Calculated properties

a Ga vacancy with added 3 H near the interface of amorphous SiO2 on amorphous InGaZnO4, 2.6 Å into the amorphous InGaZnO4 from interface 1 by HSE06 (remark: one site in one model; the defect moves or rebonds away from this site; includes a wider rearrangement of the stack; an unsure charge correction; the passivant doesn't stay bonded at the defect; not checked against measurements) => BE (positive if bound) vs. 3 separate interstitial H 6.0 Å into a-InGaZnO4, EF set at the a-InGaZnO4 VBM -0.92 eV